{"compound": "MgAu3", "space_group": "Pmmn", "method": "DFT-r2SCAN", "enthalpy of formation [eV atom⁻¹]": -0.40}
{"compound": "L10 FeAu", "method": "PBEsol with spin-orbit coupling, self-consistent", "magnetic anisotropy constant K (PBEsol, self-consistent) [MJ/m³]": 0.62, "E_MCA per magnetic atom (self-consistent PBEsol+SOC) [meV]": 0.116}
{"compound": "AlRuO4", "space_group": "I41md", "system": "transition: Néel", "method": "r2SCAN fit to orders, Monte Carlo", "T_N from exchange constants fitted to spin-configuration energies [K]": 192}
{"compound": "Sr4Hf3O10", "space_group": "I4/mmm", "method": "DD-r2SCANH with spin-orbit coupling", "bandgap difference (lowest direct − fundamental, DD-r2SCANH) [eV]": 0.16}